Calculated properties

According to DFT (PBEsol), YAuAgIn (F4̄3m) has a formation enthalpy of -0.59 eV atom⁻¹.